Simulation summary

1. methylated amorphous SiO2 (a model of SiOCH), with 2.8 Si-CH3 and 1.4 OH per nm², RuO4 adsorbed on a full inhibitor layer of butyltrihydroxysilane (bound by Si(nBu)(OH)3 → SiC4H11O3* + H*; 2.8 per nm²), less one molecule per cell,, 1.45 nm² cell, gas at 10 Pa: transition-state theory on r²SCAN+rVV10 (remark: not checked against measurements; one patch of a glass that a learned potential made; the slab may have a lower form; with estimated vibrations) log10 of the equilibrium fractional coverage by the intact molecule at 250 °C, ignoring reactions -4.2
2. (111)[11̄0] symmetric tilt grain boundary in C11b MoSi₂: r²SCAN + Landauer transport (remark: this method missed its lab check on pure metals' clean boundaries; sensitive to the cell, as the crystal has few channels) area-specific resistance 14.0 fΩ m², mean reflection coefficient for electrons 63.0 %, Landauer–Büttiker conductance per unit area 0.04507 ×10¹⁵ S/m²
3. H-passivated Ge(100)-2×1 surface made up of H–Ge–Ge–H dimers, band of the Ge-Cl stretch of Cl bonded to Ge (one mode per cell) at the reacting site after the step Ge-H* + HfCl4 → Ge-Cl* + HfHCl3, 1.3 nm² supercell: rev-vdW-DF2 (remark: not checked against measurements; the product may have lower forms) per-cell infrared absorption intensity for light polarized normal to the surface 16 km/mol
4. amorphous WO₃ with 4.1 OH/nm² (model of the native oxide on W), dichlorobis(cyclopentadienyl)hafnium adsorbed, 1.46 nm² surface unit cell: HSE06-D3(BJ)//r²SCAN+rVV10 (remark: not checked against measurements; one patch of a glass that a learned potential made) molecular adsorption energy, E(surface + molecule) − E(surface) − E(molecule) -1.24 eV
5. amorphous HfO2 with 6.7 OH per nm², reaction O-H* + HfCp(NMe2)3 → O-Hf(C5H5)(NMe2)2* + HNMe2 (HfCp(NMe2)3 = (cyclopentadienyl)tris(dimethylamido)hafnium) at a full inhibitor layer of hexafluoroacetylacetone (enol) (bound by Hhfac + OH* → C5HO2F6* + H2O; 2.5 per nm²), less one molecule per cell,, 1.19 nm² cell: rev-vdW-DF2//r²SCAN+rVV10 (remark: not checked against measurements; from a constrained structure, not a true saddle; one patch of a glass that a learned potential made; the reference layer relaxed to a lower form) apparent activation energy relative to the separated reactants 0.34 eV, surface reaction barrier starting from the adsorbed state 1.16 eV, ΔETS = ETS(with inhibitor) − ETS(without inhibitor), best site on each surface 1.75 eV
6. amorphous Ga-Zn oxide (Ga:Zn = 5:1), Ga atom (bonded to 5 O; 3.75 Å from the defect) at an O vacancy (charge 0; the missing O was bonded to 2 Ga and 1 Zn; nearest metals Ga at 1.6 Å, Ga at 1.8 Å, Zn at 2.5 Å, Ga at 3.0 Å and Ga at 3.3 Å): LAK on r²SCAN geometries (remark: such values missed their lab check; a learned potential made the glass) ⁷¹Ga NMR quadrupolar coupling parameter C_Q -16.1 MHz
7. Mo(110) with 5.4×10¹⁴ cm⁻² Cl adsorbed on the terrace, etch step *MoCl2 + *Cl → MoCl3(g) (the Mo is an adatom, and takes Cl from the terrace), surface unit cell of 1.12 nm²: RPBE//r²SCAN+rVV10 (remark: not checked against measurements; the open-shell product is less sure) reaction energy with the separated products as the final state 3.14 eV, energy cost of releasing the gaseous product from its lowest adsorbed form found 2.52 eV
8. amorphous InGaZnO4, O atom (bonded to 2 In and 1 Ga; 2.85 Å from the defect) at an O vacancy holding two H (charge +2; as one H on metal and a hydroxyl; the missing O was bonded to 2 Ga and 1 Zn; nearest metals Ga at 1.8 Å, Ga at 1.9 Å, Zn at 2.5 Å, Zn at 3.9 Å and Ga at 3.9 Å): HSE06 on r²SCAN geometries (remark: such values missed their lab check; a learned potential made the glass) C_Q (e²qQ/h) of ¹⁷O 4.99 MHz
9. the hcp Ru(10-10) / 3.5 O atoms per nm² / hcp Ru(10-10) junction, listed from the bottom up, close-packed rows parallel: LAK + Landauer transport (remark: the same calculation in r2SCAN missed its lab check on sharp joins of pure metals; an idealized interface) area-specific resistance 0.365 fΩ m², mean reflection coefficient for electrons 34.1 %, Landauer–Büttiker conductance per unit area 0.9341 ×10¹⁵ S/m²
10. SiH3N(CH3)2 adsorbed on Si-terminated CoSi2(111): rev-vdW-DF2 (remark: this method missed its lab check) Ead (negative = bound) -1.00 eV, E_f (vs. CH₄(g), NH₃(g), SiH₄(g), H₂(g)) 0.62 eV
11. monoclinic HfO2(010) between W(110) electrodes, W atom (bonded to 1 O at 2.27 Å and 10 W at 2.59 to 3.29 Å; in the electrode's outer plane) in a stack: r²SCAN ΔSCF (remark: atoms' shifts narrowly missed their lab check; one small model of the interface) binding energy of the tungsten 4f7/2 core level from the Fermi energy, calibrated using one experimental line 30.75 eV, W 4f chemical shift from the mean binding energy in the electrode interior -0.28 eV
12. isolated neutral Na–Y atom pair, lowest-energy state found, μ > 0 for Y(δ+) polarity: scalar-relativistic r²SCAN dipole moment μ at an interatomic distance of 0.5 Å 3.02 D, dipole moment μ at an interatomic distance of 0.6 Å 2.02 D, dipole moment μ at an interatomic distance of 0.7 Å 2.27 D, dipole moment μ at an interatomic distance of 0.8 Å 2.40 D, dipole moment μ at an interatomic distance of 0.9 Å 2.15 D, dipole moment μ at an interatomic distance of 1 Å 1.63 D
13. the reaction AlH2F* → AlH2* + F* on Al/Rh-terminated RhAl(110): harmonic transition-state theory on r²SCAN+rVV10//rev-vdW-DF2 (remark: the same calculation in rev-vdW-DF2 missed its lab check on barriers; the saddle has no imaginary mode on a rigid slab) log10 of the forward rate coefficient in s⁻¹ at 200 °C -4.4, log10 of the forward rate coefficient in s⁻¹ at 300 °C -1.6, log10 of the forward rate coefficient in s⁻¹ at 400 °C 0.4, log10 kb (s⁻¹ per site, unit coverages) at 300 °C 10.3, log10 of the reaction probability per gas-surface collision at 300 °C 0.0
14. protonolysis reaction TiF₄ + HN(CH₃)₂ → Ti(N(CH₃)₂)F₃ + HF in the gas phase: transition-state theory with Eckart tunneling on ωB97M-V//ωB97X-D3(BJ) (remark: this method missed its lab check on rates) log10 k_HPL at 100 °C (k in cm³/molecule/s) -22.8, log10 k_HPL at 200 °C (k in cm³/molecule/s) -20.8, log10 k_HPL at 300 °C (k in cm³/molecule/s) -19.6, log10 k_HPL at 400 °C (k in cm³/molecule/s) -18.7
15. AlN(10-10), with one F on each top Al and one H on each top N, etch step *AlF + HF(g) → *AlF-F + H (on 1 N) (HF splitting its H-F bond), 0.93 nm² cell: r²SCAN+rVV10 vacuum-aligned HOMO level of the starting slab -8.55 eV, LUMO level of the slab before the etch step (E_vac = 0) -3.28 eV, outward supercell dipole with surface-bound products minus that of the starting surface 0.03 e Å
16. V_O near the a-Al₂O₃/a-SiO₂ interface, 4.4 Å deep in amorphous Al₂O₃ measured from interface 1, site bonded to 3 Al atoms, Fermi level at its own VBM, O₂ molecules as reservoir: HSE06 (remark: one site in one model; not checked against measurements) E_form(q = 0) 5.90 eV, E_form(q = -1) 11.35 eV, E_form(q = -2) 16.56 eV
17. Si(001)-(2×1) with all other surface sites capped by H, reaction BH2* + H* → BH* + H2(g) (elimination from an adsorbed fragment; the group's H leaves with the other site's H) at the two atoms of one dimer (Si-BH2 and Si-H), surface cell area 2.36 nm²: transition-state theory on RPBE//r²SCAN+rVV10 (remark: not checked against measurements) log₁₀ of the first-order rate constant for barrier crossing at 400 °C, in s⁻¹ -5.5, log₁₀ of the first-order rate constant for barrier crossing at 600 °C, in s⁻¹ -1.2, log₁₀ of the first-order rate constant for barrier crossing at 800 °C, in s⁻¹ 1.5, log₁₀ of the first-order rate constant for barrier crossing at 1000 °C, in s⁻¹ 3.4
18. TiN [Fm-3m], in tension along [211], other stresses relaxed: r²SCAN (remark: this method missed its lab check) ideal tensile strength (ITS, first local maximum in true stress) 41.6 GPa, ideal strength to Young's modulus ratio 0.086
19. amorphous multicomponent oxide with In, Ga and Zn cations in a mole ratio of 3:1:2, O atom (neighbours In at 2.10 Å (which has 5 O), In at 2.19 Å (5 O), In at 2.20 Å (6 O), In at 2.22 Å (6 O)), quenched structure 1, no defects: r²SCAN (remark: not checked against measurements; a learned potential made the glass) O 1s XPS binding energy shift (initial-state approximation) referenced to the mean of all O sites in the defect-free film 0.29 eV
20. hydrolytic cleavage of the Si–H bond in SiH₂F-H in liquid water, 3 additional explicit water molecules, pure water, associative mechanism: ωB97M-V/SMD//B3LYP-D4 (remark: this method missed its lab check; the change with temperature is unreliable) effective activation Gibbs energy at 80 °C (maximum rise above the lowest preceding minimum, reactants included) 80.9 kJ mol⁻¹, log10 of the per-bond transition state theory rate in s⁻¹ at 80 °C in pure H2O 0.9, effective activation Gibbs energy at 160 °C (maximum rise above the lowest preceding minimum, reactants included) 91.4 kJ mol⁻¹, log10 of the per-bond transition state theory rate in s⁻¹ at 160 °C in pure H2O 1.9
21. gas-phase reaction Al(C2H5)3 → Al(C2H5)2 + C2H5: ωB97M(2)//PBE0-D3(BJ) (remark: not checked against measurements) ΔH_rxn at 298 K 325.6 kJ mol⁻¹
22. polar orthorhombic (Pca21) ZrO2 with Gd on 6.25% of the cation sites and compensating vacancies on 1.56% of the O sites, (111) film at +2% biaxial strain, one quasi-random Zr30Gd2O63 cell: r²SCAN+rVV10 (remark: not checked against measurements) mean strain-clamped static permittivity, electronic plus ionic 31.5, static dielectric constant normal to the film at fixed strain 30.6, average high-frequency dielectric constant ε∞ 4.97, εa at fixed strain (static, long axis) 22.6, clamped static relative permittivity along b 30.8, static dielectric constant parallel to the polarization axis c at constant strain 41.2
23. annealed fcc Cu(100) surface with 4.9 randomly deposited N atoms per nm², arithmetic mean, n = 2 samples, simulation cell 102 Å² in area: r²SCAN (remark: not checked against measurements; some of the deposited atoms didn't stay) k∥-conserving fraction of electron reflection 0.51, interband reflection probability of electrons 0.00
24. amorphous multicomponent oxide with In, Ga and Zn cations in a mole ratio of 2:1:1, O atom (of a hydroxyl; neighbours Zn at 2.05 Å (which has 4 O), In at 2.23 Å (6 O), In at 2.25 Å (6 O); H at 0.979 Å; 0.98 Å from the defect) at interstitial H (charge -1; as a hydroxyl; nearest metals In at 2.6 Å, Zn at 2.6 Å, In at 2.6 Å, In at 2.6 Å and Zn at 2.7 Å): r²SCAN (remark: such values missed their lab check; a learned potential made the glass; it may ionize in a larger cell; metals trap two of the electrons, and in HSE06 such forms are almost never as stable as charge +1) C_Q (e²qQ/h) of ¹⁷O -5.75 MHz, EFG asymmetry parameter η 0.33
25. isolated neutral Ti–In atom pair, lowest-energy state found, with respect to the isolated atoms: scalar-relativistic LDA (remark: not checked against measurements) pair interaction energy at an interatomic distance of 0.25 Å 10993.6 eV, pair interaction energy at an interatomic distance of 0.3 Å 7144.8 eV, pair interaction energy at an interatomic distance of 0.35 Å 4807.5 eV, pair interaction energy at an interatomic distance of 0.4 Å 3363.9 eV, pair interaction energy at an interatomic distance of 0.45 Å 2429.4 eV, pair interaction energy at an interatomic distance of 0.5 Å 1805.3 eV
26. anatase-type TiO₂, (001) film at 50% of the full misfit strain on SrVO₃, space group I41/amd: r²SCAN+rVV10 (remark: not checked against measurements) theoretical bandgap energy 2.49 eV
27. all-amorphous Al₂O₃-on-In₃GaZn₂O₈ stack, O atom (bonded to 1 Zn at 1.93 Å and 2 In at 2.02 to 2.10 Å; 6.3 Å into the amorphous In3GaZn2O8 from the interface) in a stack: r²SCAN ΔSCF on HSE06 geometries (remark: atoms' shifts narrowly missed their lab check; one small model of the interface) ΔEB(O 1s) referenced to the average line position inside the a-In₃GaZn₂O₈ layer -0.40 eV
28. Al [Fm-3m], in shear on (001) along [110], other stresses relaxed: r²SCAN energy increase ΔE relative to the unsheared crystal at 1.4% shear strain 0.5 meV atom⁻¹, energy increase ΔE relative to the unsheared crystal at 3.5% shear strain 2.9 meV atom⁻¹, energy increase ΔE relative to the unsheared crystal at 7% shear strain 11.3 meV atom⁻¹, energy increase ΔE relative to the unsheared crystal at 10.5% shear strain 25.2 meV atom⁻¹, energy increase ΔE relative to the unsheared crystal at 14% shear strain 43.5 meV atom⁻¹, energy increase ΔE relative to the unsheared crystal at 17.5% shear strain 65.2 meV atom⁻¹
29. an adlayer of RuCp on Al-terminated RuAl(100), 1.07 nm² cell: rev-vdW-DF2 work function at a coverage of 0.9 per nm² 3.57 eV, mean atoms-in-molecules (Bader) net charge per adsorbate at 0.9 per square nanometre -1.83 e, work function at a coverage of 1.9 per nm² 3.73 eV, mean atoms-in-molecules (Bader) net charge per adsorbate at 1.9 per square nanometre -1.81 e, work function at a coverage of 2.8 per nm² 3.86 eV, mean atoms-in-molecules (Bader) net charge per adsorbate at 2.8 per square nanometre -1.76 e
30. cubic BAs, interstitial W (Wᵢ): r²SCAN with HSE06 band edges (remark: a lower state may be missing; a charge may not be stable) maximum stable charge state 2 e
31. Ta(HI)N(ads) on nitrogen-terminated ε-TaN(101̄1): rev-vdW-DF2 Bader net charge Q_ads -0.53 e, Δφ on adsorption at 1.12 nm² per adsorbate -0.56 eV, highest harmonic vibrational frequency of the adsorbate 1912 1/cm
32. Ir(111), with a quarter layer of O in fcc hollows (2×2), surface O atom (bonded to H and 2 Ir; donating an H bond to O; 0.4 Å above the adsorbate-free surface's top heavy atom) beside reacted CF3COOH (split into C2F3O2 (on Ir) and H (on O)), coverage 0.98 per nm²: r²SCAN ΔSCF on r²SCAN+rVV10 geometries (remark: its lab check passed, but had no case like this; other products may be lower) binding energy Eb of the oxygen 1s level with respect to the Fermi energy after calibration to one experimental line 530.57 eV